Simulation summary

LDA on r²SCAN+rVV10 geometries run on shorted capacitor of polar (Pca21) Hf0.5Zr0.5O2 (001) on Ti-ended TiN(111) and under Mo(110), 8 cation planes thick, ordered alloy, rock-salt TiN and bcc Mo strained to fit the film, abrupt single-domain model, polarization counted from cubic fluorite, at the bottom electrode (remark: the same calculation in r2SCAN+rVV10 missed its lab check; includes any change in the interface's bonding) finished: change in the electron barrier on polarization switching (pointing away from the electrode minus toward it) = 0.52 eV
RPBE on r²SCAN+rVV10 geometries run on short-circuited TiN(111)/HfO2(001)/TiN(111) capacitor with a polar Pca2_1 film and Ti-terminated electrodes, 8 cation layers thick, TiN (NaCl structure) strained to the film's in-plane lattice, single-domain state, abrupt interfaces, polarization zero at cubic fluorite (remark: the same calculation in r2SCAN+rVV10 missed its lab check; includes any change in the interface's bonding) finished: change in the electron barrier on polarization switching (pointing away from the electrode minus toward it) = -0.13 eV
spin-polarized r²SCAN+rVV10 on geometries relaxed without spin run on a shorted capacitor of polar (Pca21) HfO2 (001) between Ti-ended TiB2(0001) electrodes, 8 cation planes thick, AlB2-type TiB2 strained to fit the film, abrupt single-domain model, polarization counted from cubic fluorite (remark: the same calculation in r2SCAN+rVV10 missed its lab check; includes any change in the interface's bonding) finished: change in the electron barrier on polarization switching (pointing away from the electrode minus toward it) = 0.43 eV
RPBE on r²SCAN+rVV10 geometries run on a shorted capacitor of polar (Pca21) Hf0.5Zr0.5O2 (111) between Ru(0001) electrodes, 6 cation planes thick, ordered alloy, hcp Ru strained to fit the film, abrupt single-domain model, polarization counted from cubic fluorite, with W in place of the metal of the electrode's first plane at its top interface, at the top electrode (remark: the same calculation in r2SCAN+rVV10 missed its lab check; includes any change in the interface's bonding) finished: change in the electron barrier on polarization switching (pointing away from the electrode minus toward it) = 0.27 eV
r²SCAN+rVV10 run on a shorted capacitor of tetragonal (P4mm) PbTiO3 (001) between Al(001) electrodes, 16 cation planes thick, ending in TiO2 below and PbO above, fcc Al strained to fit the film, abrupt single-domain model, at the bottom electrode (remark: this method missed its lab check; carriers spilled into the film in r2SCAN+rVV10, so barriers and fields reflect a pinned band edge, not the interface; an electrode reconstructed; sensitive to the k-mesh; includes any change in the interface's bonding) finished: change in the electron barrier on polarization switching (pointing away from the electrode minus toward it) = 0.33 eV, effective screening length = 0.017 Å
PBEsol on r²SCAN+rVV10 geometries run on orthorhombic (Pca2_1) Hf0.5Zr0.5O2(001) ferroelectric capacitor with Mo(110) electrodes at zero bias, 8 cation planes thick, ordered alloy, bcc Mo strained to fit the film, abrupt single-domain model, polarization counted from cubic fluorite, with La in place of all the outermost cations and 1/2 O removed for each outermost cation at its top interface, at the bottom electrode (remark: the same calculation in r2SCAN+rVV10 missed its lab check; includes any change in the interface's bonding) finished: change in the electron barrier on polarization switching (pointing away from the electrode minus toward it) = 0.09 eV
PBEsol with a finer k-mesh on r²SCAN+rVV10 geometries run on shorted thin-film capacitor of wurtzite-structured Ga0.67Sc0.33N(0001) with Ir-terminated IrAl(001) as top and bottom electrodes, film thickness: 8 cation planes, alloy order: zigzag minority-cation chains, electrodes: CsCl-type IrAl strained to the film, interfaces: abrupt, single domain (remark: the same calculation in r2SCAN+rVV10 missed its lab check; includes any change in the interface's bonding) finished: change in the electron barrier on polarization switching (pointing away from the electrode minus toward it) = 0.15 eV
RPBE on r²SCAN+rVV10 geometries run on short-circuited VN(001)/PbTiO3(001)/VN(001) heterostructure with PbTiO3 in the tetragonal P4mm phase, 16 cation planes thick, ending in TiO2 below and PbO above, rock-salt VN strained to fit the film, abrupt single-domain model, at the top electrode (remark: the same calculation in r2SCAN+rVV10 missed its lab check; the electrode is strained by up to 5.3%; sensitive to spin; carriers spilled into the film in r2SCAN+rVV10, so barriers and fields reflect a pinned band edge, not the interface; electrons in the film probably pin an interface's barrier; sensitive to the k-mesh; includes any change in the interface's bonding) finished: change in the electron barrier on polarization switching (pointing away from the electrode minus toward it) = -0.05 eV
LDA on r²SCAN+rVV10 geometries run on wurtzite-phase Al0.67Sc0.33N (0001) layer between two grounded Ru (0001) contacts, 8 cation planes thick, ordered alloy with zigzag chains of the rarer cation, hcp Ru strained to fit the film, abrupt single-domain model, with 2/3 N added for each outermost cation at its top interface, at the bottom electrode (remark: the same calculation in r2SCAN+rVV10 missed its lab check; includes any change in the interface's bonding) finished: change in the electron barrier on polarization switching (pointing away from the electrode minus toward it) = -0.17 eV
TASK on r²SCAN+rVV10 geometries run on orthorhombic (Pca2_1) HfO2(111) ferroelectric capacitor with Ru(0001) electrodes at zero bias, 6 cation planes thick, hcp Ru strained to fit the film, abrupt single-domain model, polarization counted from cubic fluorite, with 1 O removed for each outermost cation at its top interface, at the top electrode (remark: the same calculation in r2SCAN+rVV10 missed its lab check; includes any change in the interface's bonding) finished: change in the electron barrier on polarization switching (pointing away from the electrode minus toward it) = 0.35 eV
PBEsol on r²SCAN+rVV10 geometries run on shorted thin-film capacitor of wurtzite-structured Al0.67Sc0.33N(0001) with Ti-terminated TiN(111) as top and bottom electrodes, 8 cation planes thick, ordered alloy with zigzag chains of the rarer cation, rock-salt TiN strained to fit the film, single domain, with Al in place of the metal of the electrode's first plane at its top interface, at the top electrode (remark: the same calculation in r2SCAN+rVV10 missed its lab check; the electrode is strained by up to 5.6%; an interface reacted; includes any change in the interface's bonding) finished: change in the electron barrier on polarization switching (pointing away from the electrode minus toward it) = -0.96 eV
r²SCAN+rVV10 run on (0001)-oriented wurtzite Al0.67Sc0.33N sandwiched between bottom W(110) and top Al(111) in short circuit, 8 cation planes thick, ordered alloy with zigzag chains of the rarer cation, bcc W and fcc Al strained to fit the film, abrupt single-domain model, at the bottom electrode (remark: this method missed its lab check; an electrode reconstructed; includes any change in the interface's bonding) finished: change in the electron barrier on polarization switching (pointing away from the electrode minus toward it) = -0.58 eV, effective screening length = -0.024 Å